Simulation summary

With RPBE//r²SCAN+rVV10, we obtain for the reaction As (adatom) + Si (top layer) → As (top layer) + Si (adatom) (an adatom's exchange into the top layer) on clean Si(001)-2×1 with −3.0% in-plane biaxial strain (2.22 nm² supercell) (remark: not checked against measurements; a bare dimer is flat rather than buckled in some state) a reaction energy ΔE of -0.06 eV. Calculations on the reaction Ti(N(CH3)2)(NH)* → Ti(N(CH3)2)N* + H* on N/Ti-terminated TiN(100) with optB88-vdW//rev-vdW-DF2 (remark: this method puts whole depositions too far uphill) yield a ΔE of reaction with adsorbates at infinite separation of 0.79 eV. With r²SCAN on r²SCAN+rVV10 geometries, we obtain for the reaction Si-O + H2O → Si-OH + H-O of one molecule with one Si-O bond in bridged organosilica glass (SiCOH) with 25% CH2 and 75% O bridges (simulated as Si32C16O48H32) (single reaction site picked for a low TS: breaking bond 1.63 Å, first shell of attacked Si 4 O, first shell of leaving O 2 Si, angle at leaving atom 134°) (remark: the same calculation in r2SCAN+rVV10 missed its lab check on reaction energies; the glass is a bond-switching model) an energy change on reaction, starting from the free gas and the gas-free glass (negative when favoured) of 0.18 eV. With RPBE//r²SCAN+rVV10, we obtain for the reaction MoF6 → MoF4* + F* + F* (in which further bonds part too) on clean W(110) surface (surface cell area 1.13 nm²) (remark: not checked against measurements; other bonds change too) an energy change from isolated reactants to adsorbed products, surface annealed of -3.34 eV. Calculations on the reaction MeSH → SMe* + H* (by S-H scission, opening one of the surface's Si-O bonds; MeSH = methanethiol) on methyl-terminated amorphous SiO2 with residual OH (2.8 Si-CH3 and 1.4 OH per nm²), a model of SiOCH (surface cell area 1.45 nm²) with r²SCAN+rVV10 (remark: not checked against measurements; one patch of a glass that a learned potential made; the slab may have a lower form) yield an E(adsorbed products) − E(separated reactants) of -0.29 eV. Calculations on the reaction Si-O + HBr → Si-Br + H-O of one molecule with one Si-O bond in methyl-terminated OSG (SiCOH) with Me/Si ≈ 0.67 (Si27C18O45H54 cell) (one bond selected for low E_TS, r = 1.63 Å, θ(Si–O–Si) = 140°, nearest neighbors of attacked Si: 3 O and 1 C, of leaving O: 2 Si) with r²SCAN+rVV10 (remark: this method missed its lab check on reaction energies; the glass is a bond-switching model) yield an energy change on reaction, starting from the free gas and the gas-free glass (negative when favoured) of -0.17 eV. Calculations on the elementary step SiH3SiH* + * → SiH3* + SiH* on tetragonal MoSi2(112) with Si termination with r²SCAN+rVV10//rev-vdW-DF2 (remark: not checked against measurements; the surface itself rearranges) yield a ΔE of reaction with adsorbates at infinite separation of -0.37 eV. With optB88-vdW//rev-vdW-DF2, we obtain for the reaction Al(CH3CH(CH2)CH3)3Cl* + TiCpCl2* → Al(CH3CH(CH2)CH3)2Cl* + Ti(CH3CH(CH2)CH3)CpCl2* on Al-terminated Al3Ti(110) (remark: this method puts whole depositions too far uphill) a ΔE of reaction with adsorbates at infinite separation of 0.61 eV. Calculations on the reaction Ru(tmm)(CO)3 → C7H5O3Ru* + H* (by C-H scission; Ru(tmm)(CO)3 = tricarbonyl(trimethylenemethane)ruthenium) at a full inhibitor layer of methanethiol (bound by MeSH → CH3S* + ½ H2; 6.3 per nm²) on clean Ru(0001) surface (surface cell area 1.57 nm²) with r²SCAN+rVV10 (remark: not checked against measurements; the inhibitors move aside, over an unknown barrier) yield an E(adsorbed products) − E(separated reactants) of 0.77 eV. With optB88-vdW//rev-vdW-DF2, we obtain for Rh(cyclo-CCHCHCHCH)(CH2CHCHCH2)* → Rh(CH2CHCHCH2)* + cyclo-CCHCHCHCH* on Rh(211) (remark: this method puts whole depositions too far uphill) a ΔE of reaction with adsorbates at infinite separation of -0.08 eV. With r²SCAN+rVV10//rev-vdW-DF2, we obtain for c-[C(CC)CHCHCHCHCH]* + O* → c-[C(CC)CCHCHCHCH]* + OH* on Mo(111) (remark: not checked against measurements) a ΔE of reaction with adsorbates at infinite separation of 0.26 eV. With rev-vdW-DF2, we obtain for CCH2CH2CCCH2CHC(a) → CCH2CH2C(a) + CCH2CHC(a) on oxygen-precovered iridium (211) at 3.7 O nm⁻² (supercell area of 1.09 nm²) (remark: not checked against measurements; the layer rearranges into a higher form than its reference, and a lower one may exist) a ΔE of reaction with adsorbates at infinite separation of -0.53 eV. Calculations on the fragmentation of adsorbed CHOH into CH and OH adspecies on Si-terminated NiSi2(111) with RPBE//rev-vdW-DF2 (remark: not checked against measurements) yield a ΔE of reaction with adsorbates at infinite separation of -1.22 eV. With RPBE//rev-vdW-DF2, we obtain for the reaction SiCl2F2* → SiCl2F* + F* on Ru/Si-terminated CsCl-type RuSi(110) (remark: not checked against measurements) a ΔE of reaction with adsorbates at infinite separation of -0.30 eV. Calculations on the reaction Si-O + NH3 → Si-NH2 + H-O of one molecule with one Si-O bond in Al2SiO5 in non-crystalline form (3 typical bonds, averaged) with rev-vdW-DF2 on r²SCAN+rVV10 geometries (remark: the same calculation in r2SCAN+rVV10 missed its lab check on reaction energies; a learned potential made the glass; the search is unsure in glasses with a metal; at some sites the attacked bond doesn't fully break) yield an energy change on reaction, starting from the free gas and the gas-free glass (negative when favoured) of 1.33 eV. Calculations on the reaction GaCl3(g) → GaCl2* + Cl* (dissociative adsorption) at the two atoms of one dimer (bare Ge and bare Ge) on chlorine-passivated (2×1) reconstruction of the germanium (001) surface, outside the reaction site (2.56 nm² supercell) with r²SCAN+rVV10 (remark: not checked against measurements) yield an E_rxn (product vs. separated reactants) of -1.74 eV. With RPBE//rev-vdW-DF2, we obtain for CH3C(CH2)NC(CH3)N* dissociation to CH3C(CH)NC(CH3)N* + H* on the NiAl(110) surface exposing both Al and Ni (remark: not checked against measurements) a ΔE of reaction with adsorbates at infinite separation of 0.38 eV. Calculations on the reaction O-H* + Ru(EtCp)2 → O-Ru(EtCp)* + EtCpH (Ru(EtCp)2 = bis(ethylcyclopentadienyl)ruthenium) on a-WO3 surface (4.1 OH nm⁻²) representing the native oxide of tungsten (surface cell area 1.46 nm²) with r²SCAN+rVV10 (remark: not checked against measurements; one patch of a glass that a learned potential made) yield an E(adsorbed products) − E(separated reactants) of -0.48 eV, a reaction energy from the separated reactants to the separated products of 0.88 eV and an E_des of the gaseous product of 1.36 eV. With RPBE//r²SCAN+rVV10, we obtain for the reaction CH3* + H* → CH4(g) (recombinative desorption) at an adatom and the nearest rest atom (N-CH3 and Ga-H) on GaN(0001)-2x2 (N adatoms, otherwise H-covered) (1.05 nm² supercell) (remark: not checked against measurements) a ΔE_rxn (separated products) of 1.36 eV, a reaction energy, final state = products on the surface before desorption of 1.49 eV and a desorption energy of the gas-phase product of -0.13 eV. With rev-vdW-DF2, we obtain for *SiClF3 → *SiF3 + *Cl on Mo3Si(110) (Si-terminated) (remark: not checked against measurements) a ΔE of reaction with adsorbates at infinite separation of -0.75 eV. With optB88-vdW//rev-vdW-DF2, we obtain for the reaction Ti(N(CH3)2)* → Ti(CH3NCH2)* + H* on Si-terminated C54-TiSi2(111) (remark: this method puts whole depositions too far uphill) a ΔE of reaction with adsorbates at infinite separation of 0.49 eV. Calculations on the reaction Si-O + HBr → Si-Br + H-O of one molecule with one Si-O bond in OSG (SiCOH) with one methyl group per Si atom (modeled as Si22C22O33H66) (3 typical bonds, averaged) with rev-vdW-DF2 on r²SCAN+rVV10 geometries (remark: the same calculation in r2SCAN+rVV10 missed its lab check on reaction energies; the glass is a bond-switching model) yield an energy change on reaction, starting from the free gas and the gas-free glass (negative when favoured) of 0.48 eV. Calculations on the reaction N-H* + SiMe3(NEt2) → N-SiMe3* + HNEt2 (SiMe3(NEt2) = (diethylamino)trimethylsilane) on amorphous Si3N4 film surface with NH2 and NH site densities of 4.3 and 4.3 nm⁻², respectively (surface cell area 1.16 nm²) with ωB97M-V//r²SCAN+rVV10 (remark: not checked against measurements; its edge-sharing tetrahedra may be unusually reactive; one patch of a glass that a learned potential made; the slab has a lower form) yield an E(adsorbed products) − E(separated reactants) of -1.11 eV, a reaction energy from the separated reactants to the separated products of -0.41 eV, an E(separated products) − E(separated reactants), with the surface annealed of -0.54 eV and an E_des of the gaseous product of 0.70 eV. With optB88-vdW//rev-vdW-DF2, we obtain for the reaction ring-C6* → chain-C6* on Ni-terminated δ-Ni2Si(100) (axes b < a < c) (chain-C6: a chain of bare carbon atoms, ring-C6: a ring of bare carbon atoms) (remark: not checked against measurements) a ΔE of reaction with adsorbates at infinite separation of -1.67 eV.